Crystal  Symmetry  System  Method  Remark  Result
the transition state in the aqueous oxidation of the Ge-Si bond of Ge(SiH3)3-SiH3 (a cluster model of SiGe) by H2O2 with HCl  -  3 further explicit waters, etchant at 1 mol/L, its parts already together, one-step oxidation; at this point: Ge-O forms, Si-O forms, Ge-Si breaks, O-O breaks and H transfer  ωB97M-V/SMD//B3LYP-D4  -  Wiberg index of the scissile Ge–Si bond to the leaving group 0.76; IAO charge on the central Ge atom -0.26 e; intrinsic atomic orbital (IAO) charge of the departing silicon 0.56 e; Wiberg index for the partially formed Ge-O bond 0.16
GaN  P6<sub>3</sub>mc  Ga PKA, wurtzite (B4), 4-fold coordinated by N, 192-atom box at 0 K, initial momentum tilted about 3° from [0001] and 3° from the bond vector toward a neighbor, with the N atom 1.9 Å ahead lying 0.1 Å off the recoil axis, one simulation with 42.8 eV transferred to the struck atom  r²SCAN molecular dynamics  -  distance of the primary knock-on atom (PKA) from its initial position at 5.17 fs 0.55 Å; distance of the primary knock-on atom (PKA) from its initial position at 8.34 fs 0.85 Å; distance of the primary knock-on atom (PKA) from its initial position at 11.91 fs 1.11 Å; distance of the primary knock-on atom (PKA) from its initial position at 17.6 fs 1.45 Å; distance of the primary knock-on atom (PKA) from its initial position at 25.89 fs 1.88 Å; distance of the primary knock-on atom (PKA) from its initial position at 38.15 fs 2.17 Å
interstitial H in amorphous In-Hf oxide (In:Hf = 5:1)  -  charge -1, with H bonded to In at 1.80 Å, In at 1.89 Å, and 2.54 Å from the nearest O  r2SCAN meta-GGA  a learned potential made the glass; this method's wavenumbers just missed their lab check  highest harmonic wavenumber of H 1613 cm-1; Bader net charge on hydrogen -0.38 e
bilayer of GaSe-type GaInS2 (S-In-Ga-S from the bottom) on PtSe2 in AbC CaaC stacking  -  stacking sequence read from the bottom up, capital letters denote anions, lattice-matched by strain  optB86b-vdW  not checked against measurements  electrostatic potential step Δφ across the slab (vacuum above minus below) 336.4 mV
amorphous In-Zn oxide (In:Zn = 5:1)  -  In atom (bonded to 6 O; 2.65 Å from the defect) (the higher in coupling of 2 such) at interstitial H (charge -1; as a hydroxyl; nearest metals Zn at 2.4 Å, In at 2.6 Å, In at 2.6 Å, In at 2.7 Å and In at 2.9 Å)  r2SCAN meta-GGA  such values missed their lab check, which had only other elements; a learned potential made the glass; metals trap two of the electrons, and in HSE06 such forms are almost never as stable as charge +1; includes a lasting rearrangement of the glass  ¹¹⁵In C_Q 160 MHz; asymmetry parameter η of the electric field gradient tensor 0.64
hydrogen-passivated Si(100)-2×1 surface with one H bonded to each dimer Si atom  -  reaction Si-H* + In(acac)3 → Si-In(acac)2* + Hacac (ligand exchange on a hydrogen-ended surface), A<sub>cell</sub> = 1.18 nm²  HSE06-D3(BJ)//r²SCAN+rVV10  crowded by its periodic images; its k-points omit Γ, so the gap may be too wide  calculated thin-slab band gap including surface states at the transition state 2.11 eV
interstitial Cl in amorphous Ga2O3  -  at a site where it rests at charge -1 as a chloride ion, with Cl bonded to Ga at 2.63 Å, Fermi level at the conduction band minimum, against ½Cl2  HSE06 (relaxed in HSE06)  a learned potential made the glass; not checked against measurements; one site in one model  defect formation energy, q = -1 -0.72 eV
2×1 reconstructed (001) surface of 3C-SiC covered with H  -  reaction Cl(g) + H* → HCl(g) (abstraction by a radical) at a surface Si atom, in-plane supercell area 1.52 nm²  HSE06-D3(BJ)//r²SCAN+rVV10  not checked against measurements; the path is probably at a poor site  overall reaction energy, from separated reactants to separated products -0.78 eV; energy of the adsorbed products relative to the separated reactants, before desorption -1.06 eV; desorption energy E<sub>des</sub> (gaseous product) 0.29 eV
beta-N<sub>4</sub>Si<sub>3</sub>  -  substitutional arsenic impurity at the silicon site (AsSi), charge state -3, As relaxed off-center, resembling an interstitial–vacancy pair  r2SCAN meta-GGA  -  As off-centering distance d<sub>off</sub> 1.90 Å
Ni<sub>2</sub>Si  Pnma  gallium diffusion by exchange with a vacancy, Ni sublattice, paired with V_Ni, lattice parameters b < a < c  r2SCAN meta-GGA  -  net Bader charge of the Ga atom in the transition state 0.36 e; Ga magnetic moment at the saddle point 0 μ_B; relaxation volume at the saddle point 4.2 Å3; shortest Ga-Si interatomic distance at the saddle point 2.43 Å; shortest Ga-Ni interatomic distance at the saddle point 2.48 Å
polar orthorhombic (Pca21) Hf<sub>0.75</sub>Zr<sub>0.25</sub>O<sub>2</sub> with Ga on 6.25% of the cation sites and compensating vacancies on 1.56% of the O sites  -  fully relaxed at zero stress, one Hf<sub>23</sub>Zr<sub>7</sub>Ga<sub>2</sub>O<sub>63</sub> special quasirandom structure, uniform switching path that exchanges the polar and spacer layers  r²SCAN+rVV10  this method missed its lab check; another path to the same state is lower; real films switch at far lower fields  intrinsic coercive field for forward switching, from the steepest slope of the energy path 15.1 MV/cm; E<sub>c</sub>,int from the path's maximum slope, backward direction 11.1 MV/cm
amorphous In-Ga-Zn oxide (In:Ga:Zn = 2:3:1)  -  Ga atom (bonded to 5 O; 3.25 Å from the defect) at interstitial H (charge -1; as H on metal; nearest metals In at 1.9 Å, In at 2.0 Å, Ga at 3.0 Å, Ga at 3.2 Å and In at 3.4 Å)  r2SCAN meta-GGA  not checked against measurements; a learned potential made the glass; the structure isn't a minimum in HSE06; usually not the lowest form at this charge; without the cell's charged background, about 0.2 eV higher per unit of positive charge; with the core hole its sign may differ  initial-state chemical shift of the Ga 1s binding energy from its mean in the defect-free film -0.30 eV; defect-induced initial-state shift in the Ga 1s binding energy of the same atom -0.32 eV
SiF<sub>3</sub>CH<sub>3</sub> on Si-terminated ZrSi<sub>2</sub>(021) (cell axes c < a < b)  -  -  r²SCAN+rVV10//rev-vdW-DF2  the same calculation in rev-vdW-DF2 missed its lab check on binding energies  harmonic ΔG<sub>ads</sub> at 200 °C, 10 Pa 0.81 eV; harmonic ΔG<sub>ads</sub> at 300 °C, 10 Pa 1.03 eV; harmonic ΔG<sub>ads</sub> at 400 °C, 10 Pa 1.25 eV
otherwise H-covered Ge(001) with a (2×1) reconstruction  -  reaction I* + H* → HI(g) (recombinative desorption) at neighbouring atoms of two dimers in one row (Ge-I and Ge-H), in-plane supercell area 2.56 nm²  r²SCAN+rVV10  not checked against measurements  energy change of reaction, final state = separated products 2.68 eV
initially adsorbate-free Mo(110) slab with Cl added at an areal density of 3.6 nm⁻²  -  recoil ejection of MoCl from the surface, 9.604 eV outward recoil normal to the surface applied to all of MoCl including shared ligands, one trajectory, 10 Mo-Mo and 2 Cl-Mo bonds to the surface, Mo 1.92 Å below the highest atom, A = 0.84 nm², T = 0 K  r²SCAN molecular dynamics  -  MoCl restoring force (t = 15.01 fs) 3.23 eV/Å; MoCl restoring force (t = 30.72 fs) 3.51 eV/Å; MoCl restoring force (t = 48.08 fs) 2.50 eV/Å; MoCl restoring force (t = 64.49 fs) 2.29 eV/Å; MoCl restoring force (t = 86.3 fs) 2.08 eV/Å; MoCl restoring force (t = 113.36 fs) 1.75 eV/Å
gaseous Sc(NEtMe)2(OH)  -  name: bis(ethylmethylamido)(hydroxo)scandium  binary-encounter-Bethe (BEB) theory on G0W0 levels//ωB97X-D3(BJ)  not checked against measurements  ⟨σ<sub>ion</sub> v⟩ for Maxwellian electrons at kT_e = 2 eV 1.2e-15 m³/s; ⟨σ<sub>ion</sub> v⟩ for Maxwellian electrons at kT_e = 3 eV 7.7e-15 m³/s; ⟨σ<sub>ion</sub> v⟩ for Maxwellian electrons at kT_e = 5 eV 4.4e-14 m³/s; ⟨σ<sub>ion</sub> v⟩ for Maxwellian electrons at kT_e = 10 eV 2.2e-13 m³/s
alpha-MoO3  Pnma  Au on Mo's site  DD-RSH-CAM  spin-orbit coupling matters here, and is left out; less sure for a partly filled d or f shell; an unsure finite-size correction; the carriers may be the host's own; a charge may not be stable  charge-state transition level (4-/5-) referenced to the VBM 4.15 eV; charge-state transition level (4-/5-) under the CBM 0.51 eV
clean rutile SnO<sub>2</sub>(110)  -  ordered monolayer of the phosphonic acid C12H27O3P (R-PO(OH)2 → RPO3H* + H*, R = dodecyl, H* on a surface anion)  r²SCAN+rVV10 on rev-vdW-DF2 geometries  not checked against measurements; sensitive to the slab's thickness; a small difference, which magnifies errors; at one density or more, not every molecule is bonded to the surface; at one density or more, a proton has passed between the heads, so the equation gives their average form  differential reaction energy per molecule from 3.11 to 4.66 molecules/nm² (negative = favorable) -2.2 eV
α-quartz O<sub>2</sub>Si  -  sulfur-zirconium pair (SO–ZrSi), charge +1, spin 1/2, about C1 symmetry, nucleus: O with 1 Si at 1.61 Å and 1 Zr at 1.94 Å, 2.82 Å from the atom with the most spin  r²SCAN on HSE06 geometries  in a test radical the isotropic part was over 25% off the all-electron value  Fermi contact hyperfine coupling a<sub>iso</sub> of ¹⁷O -17.7 MHz; uniaxial hyperfine constant b of the oxygen-17 nucleus (A∥ = a + 2b) -6.59 MHz
amorphous In-Ga-Zn oxide (In:Ga:Zn = 3:2:1)  -  Ga atom (neighbours O at 1.79, 1.83 and 1.90 Å; H at 1.68 Å; nearest metal Ga at 2.89 Å; 1.68 Å from the defect) at an O vacancy holding one H (charge +1; as H on metal; the missing O was bonded to 2 In and 2 Ga; nearest metals Ga at 1.8 Å, Ga at 2.1 Å, In at 2.5 Å, In at 2.6 Å and In at 3.6 Å)  LAK ΔSCF on r²SCAN geometries  not checked against measurements; a learned potential made the glass; without the cell's charged background, about 0.2 eV higher per unit of positive charge  Ga 2p XPS binding energy shift vs. the mean over Ga atoms in the defect-free film 0.44 eV
surface reaction CH<sub>3</sub>CH(CH<sub>3</sub>)OH* → CH<sub>3</sub>CH(CH<sub>2</sub>)OH* + H* on the (111) face of rhodium at an initial methylcyclopentadienyl (MeCp) coverage of 1.9 nm⁻²  -  slab cell with a surface area of 1.57 nm²  rev-vdW-DF2  this method missed its lab check on clean surfaces' barriers; it binds differently on the clean surface; the clean surface's cell may differ in width  transition-state destabilisation relative to the clean surface, both energies referenced to the gas (positive = less stable) 0.18 eV
freestanding HfO<sub>2</sub> membrane with (100) faces and 6 cation layers, derived from the antipolar orthorhombic Pbca polymorph  -  orientation given for a 10.0 × 5.2 × 5.0 Å bulk cell, excess oxygen bound as peroxide, 2 O per 26 Å² cell on each surface  one-shot HSE06 on r²SCAN+rVV10 orbitals and geometries  not checked against measurements; the bare film is only metastable  energy of the peroxide-bearing film minus that of the bare film and the O<sub>2</sub> consumed, per added O 0.306 eV; ΔIP vs. bare film (bulk VBM reference, mean of both surfaces) 1.07 eV
solid Mn(C6H5O)(CO)3 (C6H5O has SMILES [O-]C=C1C=CC=C1)  -  molecular solid, space group: P21/c, formula units per primitive cell: 4  r²SCAN-D4//rev-vdW-DF2  the same calculation in rev-vdW-DF2 missed its lab check on differences between like compounds  sublimation energy excluding zero-point and thermal contributions 97.5 kJ mol⁻¹; molar enthalpy of sublimation at T = 298 K 91.5 kJ mol⁻¹; DFT-D4 dispersion term in the electronic sublimation energy 46.9 kJ mol⁻¹
Al<sub>2</sub>O<sub>3</sub> (amorphous) contacted on both sides by TaN(001)  -  Al atom (bonded to 5 O at 1.76 to 2.12 Å; 5.0 Å into the amorphous Al2O3 from the electrode's outer plane) in a stack  LAK ΔSCF on r²SCAN geometries  atoms' shifts narrowly missed their lab check; one small model of the interface; the stack has a lower, rebuilt form; the oxide's binding energies are probably too high  Al 2p CEBE (zero at E<sub>F</sub>, scale calibrated to one measured line) 76.59 eV